{"formula": "RhGa2Al6", "sg": "P-62m", "xc": "r2SCAN+rVV10", "V/N [Å^3/atom]": 16.1}
{"formula": "IrMn7 intermetallic", "sg": "Fm-3m, #225", "xc": "PBEsol", "V/N [Å^3/atom]": 10.9}